Calculated properties

DFT-r2SCAN predicts that the (111) surface plane of tetragonal ZrRh2Cu (P4/mmm) has a work function of 4.56 eV.
r2SCAN+rVV10 predicts that the (321) surface plane of cubic Ta6ReAu (Pm-3) has a work function of 4.10 eV.
DFT-r2SCAN predicts that the (101) surface plane of CrB-type YGe (Cmcm) has a work function of 3.66 eV.
DFT-r2SCAN predicts that the (110) surface of Heusler Au2ZrIn (Fm-3m) has a work function of 4.56 eV.
r2SCAN+D4 predicts that the (20-1) surface of TaNb2Te6 (C2/m) has a work function of 4.94 eV.
r2SCAN+rVV10 predicts that the (201) surface plane of tetragonal SnTe2 (I4/mcm) has a work function of 4.92 eV.
DFT-r2SCAN predicts that the (110) surface plane of orthorhombic HfZrIr (Fmmm) has a work function of 3.80 eV.
r2SCAN+rVV10 predicts that the (021) surface plane of monoclinic Th3OsTe2 (C2/m) has a work function of 3.48 eV.
r2SCAN+rVV10 predicts that the (110) surface plane of half-Heusler LiInGe has a work function of 3.80 eV.
DFT-PBEsol predicts that the (100) surface plane of cubic SrBi3 (Pm-3m) has a work function of 4.09 eV.
DFT-r2SCAN gives the (001) surface plane of tetragonal Ba2AgScO4 (P4/mmm) a work function of 3.77 eV.
DFT-r2SCAN predicts that the (151) surface of LaAu4Ge2 (Cmmm) has a work function of 4.41 eV.
DFT-r2SCAN predicts that the (210) surface of Fe2IrGa (F-43m) has a work function of 4.40 eV.
DFT-r2SCAN gives the (101) surface plane of tetragonal TcCuAl2 (P4/mmm) a work function of 4.44 eV.
DFT-r2SCAN gives the (30-31) surface plane of hexagonal CaPd2Cu3 (P6/mmm) a work function of 3.86 eV.
DFT-r2SCAN gives the (001) surface plane of triclinic AlGe (P-1) a work function of 4.13 eV.
DFT-r2SCAN predicts that the (01-12) surface of Co3Ga2 (R-3m) has a work function of 4.64 eV.
DFT-r2SCAN gives the (001) surface of La2SnTe (I41/amd) a work function of 3.56 eV.
optB86b-vdW predicts that the (10-1) surface of TiTe3 (P21/m) has a work function of 4.81 eV.
DFT-r2SCAN predicts that the (112) surface plane of tetragonal Nb5Si3 (I4/mcm) has a work function of 3.66 eV.
r2SCAN+rVV10 gives the (201) surface plane of orthorhombic TaRuB (Pmma) a work function of 4.70 eV.
DFT-PBEsol predicts that the (10-12) surface plane of hexagonal Cu2ZrSn (P6_3/mmc) has a work function of 4.12 eV.
DFT-r2SCAN gives the (0001) surface of Pt2Si3 (P63/mmc) a work function of 4.34 eV.
DFT-r2SCAN gives the (111) surface plane of tetragonal NiPtAl2 (P4/mmm) (no spin) a work function of 4.71 eV.
DFT-r2SCAN predicts that the (01-12) surface of Pt3Be2 (P-3m1) has a work function of 4.74 eV.
DFT-r2SCAN predicts that the (10-1) surface of Y5ZrN6 (C2/m) has a work function of 1.88 eV.
r2SCAN+rVV10 predicts that the (10-11) surface plane of trigonal HfZr2N3 (P-3m1) has a work function of 3.09 eV.
DFT-r2SCAN predicts that the (10-10) surface plane of hexagonal Hf3V2Ge3 (P6_3/mcm) has a work function of 4.84 eV.
r2SCAN+rVV10 gives the (201) surface plane of orthorhombic CuMgO2 (Cmme) a work function of 4.36 eV.
RPBE predicts that the (010) surface plane of monoclinic Pd16B3 (C2/c) has a work function of 4.83 eV.
DFT-r2SCAN gives the (203) surface plane of tetragonal TaVW (P4/nmm) a work function of 4.39 eV.
DFT-r2SCAN predicts that the (1-21) surface plane of triclinic Pd13Si2 (P-1) has a work function of 5.00 eV.